With DFT-HSE06, we obtain for AgZr2Ti (space group Cmmm) a theoretical band gap of 0.00 eV.